According to HSE06, Au on Al's site in InAl7N8 (space group Cm) (an ordered alloy, on the 4b site with 4 N neighbours at a mean 1.90 Å) has a minimum Au–N interatomic distance in charge state +1 of 2.03 Å, an off-center displacement of Au (charge state +1) of 0.32 Å, a minimum Au–N interatomic distance in charge state 0 of 2.08 Å, an off-center displacement of Au (charge state 0) of 0.21 Å, a minimum Au–N interatomic distance in charge state -1 of 2.14 Å and an off-center displacement of Au (charge state -1) of 0.14 Å.

According to DD-RSH-CAM, Au_i in beta-trisilicon tetranitride has a minimum Au–N interatomic distance in charge state +2 of 2.37 Å, a minimum Au–N interatomic distance in charge state +1 of 2.36 Å, a minimum Au–N interatomic distance in charge state 0 of 2.53 Å and a minimum Au–Si interatomic distance in charge state -1 of 2.62 Å.

At the r2SCAN+rVV10 level, Au_B in h-boron nitride shows a minimum Au–N interatomic distance in charge state +1 of 1.97 Å, an off-center displacement of Au (charge state +1) of 1.34 Å, a minimum Au–N interatomic distance in charge state 0 of 2.05 Å, an off-center displacement of Au (charge state 0) of 1.33 Å, a minimum Au–N interatomic distance in charge state -1 of 2.16 Å and an off-center displacement of Au (charge state -1) of 1.32 Å.